DFT results

Task: estimate the r2SCAN+rVV10 result for InNaTeSe (No. 9).
Answer: band centre from the valence band top (filled shells, Te 5p) -1.42 eV, electrons per atom (filled shells, Se 4p) 4.8 and band centre from the valence band top (filled shells, Se 4p) -1.84 eV

Task: estimate the r2SCAN+rVV10 result for Sn₂TeI₂ (No. 166).
Answer: band centre from the valence band top (filled shells, Te 5p) -2.75 eV, electrons per atom (filled shells, I 5p) 5.2 and band centre from the valence band top (filled shells, I 5p) -2.81 eV

Task: estimate the r2SCAN+rVV10 result for AcSr₂KTe₄ (No. 10).
Answer: band centre from the valence band top (filled shells, Te 5s) -9.76 eV, electrons per atom (filled shells, Te 5p) 5.1 and band centre from the valence band top (filled shells, Te 5p) -1.36 eV

Q: What does r2SCAN+rVV10 give for AuYSrTe₃ (No. 62)?
A: The band centre from the valence band top (filled shells, Te 5p) is -2.60 eV.

Q: What does r2SCAN+rVV10 give for Rb2CeI4Br2 (C2/m)?
A: The band centre from the valence band top (filled shells, I 5p) is -1.13 eV, the electrons per atom (filled shells, Br 4p) is 5.4 and the band centre from the valence band top (filled shells, Br 4p) is -1.76 eV.

Task: estimate the r2SCAN+rVV10 result for Ag₂SiTe₂Se (No. 36).
Answer: band centre from the valence band top (filled shells, Te 5p) -2.74 eV, electrons per atom (filled shells, Se 4p) 4.5 and band centre from the valence band top (filled shells, Se 4p) -4.11 eV

Task: estimate the r2SCAN+rVV10 result for ordered GeTe₀.₂₅Se₀.₇₅ (No. 160).
Answer: band centre from the valence band top (filled shells, Te 5p) -3.54 eV, electrons per atom (filled shells, Se 4p) 4.3 and band centre from the valence band top (filled shells, Se 4p) -3.75 eV

Q: What does r2SCAN+rVV10 give for TbPr₂Tl₃S₆ (No. 12)?
A: The band centre from the valence band top (filled shells, S 3p) is -2.43 eV.

Task: estimate the r2SCAN+rVV10 result for ordered GeBr₁.₅Cl₀.₅ (No. 12).
Answer: band centre from the valence band top (filled shells, Cl 3p) -3.01 eV

Q: What does r2SCAN+rVV10 give for AgTlCsCl₃ (No. 11)?
A: The band centre from the valence band top (filled shells, Ag 4d) is -1.95 eV, the electrons per atom (filled shells, Cl 3p) is 5.6 and the band centre from the valence band top (filled shells, Cl 3p) is -1.93 eV.

Task: estimate the r²SCAN result for CuYBaS₃ (No. 63).
Answer: band centre from the valence band top (filled shells, S 3p) -2.82 eV

Q: What does r2SCAN+rVV10 give for AgAcSrTe₃ (No. 11)?
A: The band centre from the valence band top (filled shells, Te 5s) is -10.39 eV, the electrons per atom (filled shells, Te 5p) is 4.8 and the band centre from the valence band top (filled shells, Te 5p) is -1.91 eV.

Task: estimate the r²SCAN result for BeSiAsP (No. 24).
Answer: band centre from the valence band top (filled shells, P 3p) -3.45 eV

Task: estimate the r2SCAN+rVV10 result for In₂CoSe₄ (No. 82).
Answer: band centre from the valence band top (filled shells, Se 4p) -2.42 eV

Q: What does r2SCAN+U+rVV10 give for MnTl₃NaCl₆ (No. 167)?
A: The band centre from the valence band top (filled shells, Cl 3p) is -2.13 eV.

Task: estimate the r2SCAN+rVV10 result for Pb₃K₂Cl₈ (No. 12).
Answer: band centre from the valence band top (filled shells, Cl 3p) -1.65 eV